Crystal  Symmetry  Method  Density of states within about 0.2 eV of the Fermi level [states/eV per atom]
Ti2Mo5  R-3m  hybrid DFT (HSE06)  0.638